{"compound": "Pd_Ti defect at a depth of 1.0 Å in Si-terminated C49-TiSi2(021)", "system": "axes labelled so that a < c < b", "method": "RPBE on rescaled rev-vdW-DF2 geometries", "remark": "the same calculation in rev-vdW-DF2 missed its lab check on pure metals; the real surface would probably be partly covered by its own adatoms", "E_sub (Pd replacing Ti, solid Pd and Ti as references) [eV]": 1.02, "E_seg (vs. equivalent site 4.5 Å deep, negative when this site is preferred) [eV]": -1.30}